Simulation summary

| Formula | Space group | Method | Remark | E_FM − E_AFM for the lowest antiparallel configuration (RPA) [meV per magnetic atom] |
|---|---|---|---|---|
| LuMoO4 | C2/c | derived from the RPA on the spins' coupling (on r2SCAN+U's orbitals) | too small to rank the orders | 4 |
| FeWCl6 | Pmma | derived from the RPA on the spins' coupling (on r2SCAN+U's orbitals) | - | 257 |
| Fe3O3(OH)3·H2O | P1 | derived from the RPA on the spins' coupling (on r2SCAN+U's orbitals) | - | 164 |
| Ba2O4V | I4/mmm | derived from the RPA on the spins' coupling (on r2SCAN+U's orbitals) | - | 48 |
| La2CuO4 | Cmce | derived from the RPA on the spins' coupling (on r2SCAN+U's orbitals) | - | 196 |